Crystal	Symmetry	Functional	E<sub>f</sub> [eV per atom]
LuVO<sub>3</sub>	Pnma	r²SCANh	-3.38
Mg2RuSi	P63/mmc	r²SCAN+rVV10	-0.33